Simulation summary

## Ag₂HgSnTe₃S (Cm), Hᵢ, at the chemical potential limit most favorable to the defect
r²SCAN+rVV10 with HSE06 band edges results
defect formation enthalpy with the Fermi energy at midgap: 1.03 eV

## GdRu$_{2}$Ge$_{2}$ (1 0 1) (I4/mmm), top layer Ge, then Ru
r²SCAN results
local magnetic moment of the topmost Gd atoms: 7.08 Bohr magnetons

## YNiPb (1 0 1) (Pnma), top layer Y, then YNiPb
r²SCAN results
vertical relaxation of surface yttrium (negative towards the centre of the slab): -0.21 Å

## K$_{4}$Er$_{3}$ScO$_{8}$ (R$\bar{3}$m), Cr$_\text{Sc}$ center
r²SCAN with HSE06 band edges results
full width at half maximum of the emission band at room temperature for electron capture at charge +1: 0.69 eV

## divanadium pentoxide (C2/m), F$_\text{O}$ center, site 4i at 0.15 0 0.48
HSE results
remark: further charges may be stable
donor level (+/0) above E$_{v}$: 2.32 eV
donor ionization energy (+/0): 0.82 eV

## elemental silicon, Se$_\text{Si}$-Ga$_\text{Si}$
HSE results
remark: at or just beyond a band edge in HSE06
acceptor ionization energy (0/-): 1.24 eV
acceptor level (0/-) below E$_{c}$: -0.10 eV

## monoclinic HfO2 (P21/c), La on Hf's site next to Ta on Hf's site
HSE results
E$_{bind}$ (positive = bound) for (La$_\text{Hf}$-Ta$_\text{Hf}$)$^{+}$ formed from La$_\text{Hf}^{0}$ + Ta$_\text{Hf}^{+}$: 0.19 eV
E$_{bind}$ (positive = bound) for (La$_\text{Hf}$-Ta$_\text{Hf}$)$^{0}$ formed from La$_\text{Hf}^{-}$ + Ta$_\text{Hf}^{+}$: 0.34 eV
E$_{bind}$ (positive = bound) for (La$_\text{Hf}$-Ta$_\text{Hf}$)$^{-}$ formed from La$_\text{Hf}^{-}$ + Ta$_\text{Hf}^{0}$: 0.14 eV
E$_{bind}$ (positive = bound) for (La$_\text{Hf}$-Ta$_\text{Hf}$)$^{2-}$ formed from La$_\text{Hf}^{-}$ + Ta$_\text{Hf}^{-}$: -0.05 eV

## ordered Ga$_{0.125}$Al$_{0.875}$N (Cm), Mg$_\text{Ga}$ center
HSE results
remark: further charges may be stable
full width at half maximum of the emission band at room temperature for electron capture at charge 0: 0.56 eV

## TiSn$_{2}$Se$_{6}$ (C2/m)
r²SCAN+rVV10 results
computed energy gap: 0.19 eV

## HfS2 (P63/mmc), Ce on Hf's site
HSE results
acceptor ionization energy (0/-): 1.49 eV
acceptor level (0/-) below E$_{c}$: 0.39 eV

## Sn$_{2}$Nb$_{2}$O$_{7}$ (0 0 1) (C2/m), top layer a half-occupied layer of Sn, then O, from the bulk band edges
HSE results
valence band maximum below the vacuum level: 5.10 eV

## indium antimonate (P2$_{1}$/c), Mg$_\text{In}$ center
r²SCAN with HSE06 band edges results
remark: further charges may be stable
number of unpaired electrons in the 0 charge state: 1
number of unpaired electrons in the -1 charge state: 0.00